Relaxed structures from a DFT study of the gas-phase ligand exchange Pt(CH2CHCH2)2 + SiCl(CH3)3 → Pt(CH2CHCH2)Cl + Si(CH2CHCH2)(CH3)3

They can include metastable forms and fragments. Learned potentials proposed many of the starting structures.

The products' complex (9 C, 1 Cl, 19 H, 1 Pt and 1 Si atoms, singlet), relaxed in ωB97X-D3(BJ):
31
pbc="F F F"
Pt 0.13 -1.041 -1.664
C -0.478 1.725 -0.45
H 0.307 2.134 -1.103
H -1.192 2.543 -0.235
C -1.241 0.647 -1.165
H -2.06 0.194 -0.593
C -1.224 0.43 -2.537
H -0.617 1.067 -3.185
H -2.028 -0.142 -3.01
C 1.197 -2.835 -1.231
H 2.189 -2.776 -0.777
H 1.147 -3.375 -2.185
C 0.042 -2.755 -0.408
H 0.146 -2.556 0.665
C -1.217 -2.559 -1.049
H -2.084 -2.321 -0.424
H -1.451 -3.114 -1.966
C -0.967 0.159 2.132
H -0.593 -0.097 3.136
H -1.151 -0.783 1.593
H -1.935 0.671 2.257
Si 0.266 1.246 1.223
C 0.507 2.84 2.18
H 0.939 2.643 3.174
H 1.194 3.517 1.647
H -0.447 3.373 2.325
C 1.915 0.383 1.079
H 2.404 0.345 2.067
H 2.576 0.917 0.379
H 1.819 -0.644 0.7
Cl 1.906 0.164 -2.576

An intermediate (9 C, 1 Cl, 19 H, 1 Pt and 1 Si atoms, singlet), relaxed in ωB97X-D3(BJ):
31
pbc="F F F"
Pt 0.095 -0.281 -0.826
C -1.236 1.307 -0.926
H -0.681 2.241 -1.077
H -1.947 1.403 -0.096
C -1.861 0.776 -2.17
H -2.83 0.27 -2.063
C -1.255 0.753 -3.373
H -0.281 1.229 -3.525
H -1.735 0.283 -4.237
C 0.993 -2.295 -1.334
H 2.068 -2.457 -1.228
H 0.584 -2.385 -2.347
C 0.155 -2.373 -0.221
H 0.594 -2.551 0.767
C -1.193 -1.862 -0.307
H -1.792 -1.832 0.606
H -1.768 -2.087 -1.215
C -0.626 -0.182 2.545
H -0.374 0.207 3.546
H -0.612 -1.281 2.604
H -1.652 0.139 2.307
Si 0.608 0.493 1.305
C 0.637 2.352 1.447
H 1.065 2.622 2.427
H 1.263 2.791 0.658
H -0.37 2.79 1.385
C 2.309 -0.186 1.682
H 2.612 0.117 2.699
H 3.038 0.215 0.963
H 2.347 -1.284 1.633
Cl 1.844 1.066 -1.631
